{"formula": "GaP–AlP alloy (25% AlP) with carbon doping of 10^18.2 cm⁻³, grown at 1000 °C (anion share 0, hydrogen pressure 10^−1.5 bar) and post-annealed at 375 °C", "xc": "VASP (PBEsol)", "decimal logarithm of the hole number density per cubic centimetre": 18.08, "thermal ionisation energy of the acceptor [eV]": 0.0497, "solute supersaturation Δμ [eV]": 0.327}
{"formula": "Pd2B", "sg": "I4/mcm", "case": "(110) surface", "xc": "DFT-PBE", "surface energy [J m-2]": 1.00}
{"formula": "Ba2GaSbO6", "sg": "Fm-3m, cubic", "xc": "DFT (r2SCAN)", "density ρ [g/cm³]": 7.11, "E_compound − E_competing phases [meV per atom]": -8, "cohesive energy [eV per atom]": 5.04}
{"formula": "CsLi3F4", "sg": "P-62c", "xc": "DD-r2SCANH with spin-orbit coupling", "calculated Eg [eV]": 11.64}
{"formula": "tantalum niobium arsenide (Ta3Nb2As4)", "sg": "Cm, monoclinic", "case": "(101) surface", "xc": "RPBE", "E_ads(H) from RPBE [eV]": 0.01}
{"formula": "Bi(IO3)2Cl", "sg": "P-1, triclinic", "xc": "vdW-DF3-opt2", "density ρ [g/cm³]": 4.80}
{"formula": "GaAs, doped with 10^20.3 cm⁻³ Be and 10^18.2 cm⁻³ Te, grown at 900 °C with anion share 0.55", "xc": "VASP (PBEsol)", "remark": "in holes, at the solubility limit", "log10 of the doping limit per cubic centimeter": 20.81}
{"formula": "Ni-Pt-Al compound NiPtAl2", "sg": "P21, monoclinic", "xc": "DFT (r2SCAN)", "formation energy [eV per atom]": -0.87}
{"formula": "Σ5(310) symmetric tilt grain boundary of Co doped with Y", "xc": "Our DFT code (PBE)", "energy change on solute segregation [eV per solute]": -2.15, "segregation energy of the most weakly bound solute [eV]": -2.15, "GB expansion [Å]": 1.39}
{"formula": "lanthanum nickel thorium nitride (LaNi2ThN4)", "sg": "I-42m, tetragonal", "xc": "DFT (r2SCAN)", "largest site-resolved magnetic moment [Bohr magnetons]": 0.30, "magnetization [T]": 0.12, "magnitude of the spin polarization at the Fermi level [%]": 71, "energy of the lowest non-ferromagnetic order relative to the ferromagnetic state [meV per magnetic atom]": 6}
{"formula": "zeolitic GeO2 (IZA code STF) under 8 bar at 395 K", "case": "10% SF6 in N2", "xc": "VASP (PBE-TS)", "separation factor": 561}
{"formula": "BeGa2O4", "sg": "P21/m", "xc": "DFT (r2SCAN)", "calculated Eg [eV]": 3.48}